Simulation summary

Task: estimate the r2SCAN result for Ba8Zr3Sb4O24 in Cmmm.
Answer: theoretical density 6.51 g/cm3, decomposition energy (negative if stable) 14 meV atom⁻¹ and cohesive energy (E_coh) 5.71 eV/atom